First-principles data

| Compound | Symmetry | System | Theory | Remark | Result |
|---|---|---|---|---|---|
| Lu3O4F | C2/m | - | HSE06 hybrid DFT | - | computed band gap 5.76 eV |
| perovskite TiYO$_{3}$ | Pnma | - | Boltzmann equation in r2SCAN+U | without scattering by spins | ratio of the best direction's lattice thermal conductivity to the worst's at 300 K by the Boltzmann equation in r2SCAN+U 1.09; lattice thermal conductivity in its worst direction at 300 K by the Boltzmann equation in r2SCAN+U 5.83 W/(m K); mean lattice thermal conductivity in r2SCAN+U at 300 K 6.03 W/(m K) |
| Si$_{3}$B$_{3}$O$_{9}$N | R32 | - | r2SCAN meta-GGA | - | shear modulus 10 GPa; Young's modulus 28 GPa |
| AgCu2AsS4 | I-42m | - | r2SCAN meta-GGA | - | lattice thermal conductivity in its best direction at 300 K by the Boltzmann equation in r2SCAN 1.34 W/(m K) |
| NaAlSn5 | P21 | - | r2SCAN's bands fitted to HSE06's (with spin-orbit coupling) | - | band gap of the bands used, in HSE06 with spin-orbit coupling 0.66 eV |
| AlAuO$_{2}$ | R$\bar{3}$m | temperature: 300 | r2SCAN meta-GGA | - | lattice thermal conductivity along c at 300 K by the Boltzmann equation in r2SCAN 34.98 W/(m K); ratio of the lattice thermal conductivity to the linear expansion at 300 K in r2SCAN 5.36 MW/m |
| InPb4Bi | Amm2 | - | r2SCAN meta-GGA | - | formation energy 0.04 eV/atom |
| HgSnSe2 | P3m1 | - | r2SCAN+rVV10 | - | formation energy -0.32 eV/atom |